- NbTiCr$_{2}$O$_{8}$ in Imm2: PBE+U density ρ 4.82 g/cm^3